Calculated properties

r²SCAN predicts that NiGe (C2/m, #12) ((001)-plane biaxial strain: +0.5%) has a longest distance from Ge to its first shell of neighbours of 2.501 Å and a strain normal to the (001) plane of -0.413 %.
GGA-PBEsol gives InAlN2 (C2/m, #12) a hole mass (harmonic mean over directions) of 0.577 m_e.